Computed values

crystal; space group; system; method; result; expt.
14H-SiC; #156; +3% biaxial strain in (101̄0), no Poisson relaxation; GFN1-xTB (tight binding); "hole conductivity effective mass (directional harmonic mean) 1.055 m0; strain-induced change in total energy 30.17 meV atom⁻¹; average of the two in-plane principal stresses (tension taken as positive) 13.42 GPa"; unstrained SiC (alpha, wurtzite, P63mc): hole mass = 1 m_e (300 K)
SnGeS₃Se; #1; -; r²SCAN; "unit cell dimension a 5.835 Å; b-axis lattice constant 5.941 Å; c 6.270 Å; density 3.684 g/cm^3; mean nearest-neighbor separation 2.279 Å; minimum first-shell distance around Se 2.356 Å"; -